Within BEEF-vdW, SnHf3H (Pm-3m, no. 221) is found to have a Poisson's ratio (Voigt–Reuss–Hill average) of 0.361.